Formula; Space group; Functional; Remark; ΔH_mix from the Fm-3m end members Pb and Zn [meV per atom]
ZnPb3; Pm-3m; MACE-MPA-0 (machine-learned potential); doubtful: the cell and its end members may not have kept one structure; 122.7